| compound | symmetry | case | method | remark | result |
|---|---|---|---|---|---|
| rhombohedral CuZn(10-10) slab | R-3m | 6.0 Å slab | DFT-PBEsol | - | surface formation energy 1.3 J m-2 |
| W2NbS4Se2 | Cm | Cl substituting for S (site 3 of 4), 12.5% Cl | PBE+D3(BJ) | - | a 12.37 angstrom; unit-cell edge length b 3.253 angstrom; c 9.626 angstrom; average nearest-neighbor distance at the 3-coordinate dopant site 2.498 angstrom; ΔV_atom/V_atom 0.517 % |
| orthorhombic SiSn(0 0 1) slab | Pmma | 6.1 Å thick hydrogen-passivated film | PBE+D3(BJ)+SOC | doubtful: it includes the strain energy of another functional's geometry | surface energy referenced to the bulk and molecular H2 1.012 J m-2 |
| trigonal C3NbTa2 | P-3m1 | neutral N at an interstitial site, vs. pure elements, 24 atoms/cell | DFT-PBEsol | - | formation energy 3.9 eV |
| TaSiC2 | P3m1 | - | DFT-PBE | - | average DOS within approximately ±0.4 eV of the Fermi level 0.226 states/eV per atom |
| rhombohedral Al5P3Sb2 | R3m | neutral P monovacancy (site 1 of 3), 40-atom supercell | DFT-PBE | - | average outward displacement of the defect's nearest neighbors -0.370 angstrom; maximum atomic displacement in the host lattice 1.207 angstrom |
| tetragonal Ge2MoSi6TaW2 | I4mm | - | DFT-PBEsol | - | E_f -0.4 eV per atom |
| orthorhombic B2FeNi3 | Fmm2 | - | PET-OMat-S (machine-learned potential) | not the ground state | atomic volume 9 Å3/atom |
| orthorhombic Ge3Pt4SiTi4 | Amm2 | - | DFT-PBEsol | - | a 4.172 angstrom; unit-cell edge length b 8.347 angstrom; c 11.80 angstrom |
| tetragonal C2NbTa(1 1 0) slab | P4/mmm | 11.1 Å slab | WC | doubtful: it includes the strain energy of another functional's geometry | surface formation energy 1.8 J m-2 |
| YNaOS | P3m1 | - | DFT-PBEsol | - | atomic volume 25 Å3/atom |
| Mg4ZnO5 | I4/m | - | DFT-PBEsol | - | electron effective mass m* 0.32 m₀ |